At the RPBE level, Ni at the Σ13 (431)[-111] symmetric tilt grain boundary in bcc Mo (one solute atom per 1.01 nm²) (remark: the same calculation in r2SCAN missed its lab check) shows a solute segregation energy to the lowest-energy site from a substitutional site in bulk Mo (negative if bound) of -0.90 eV.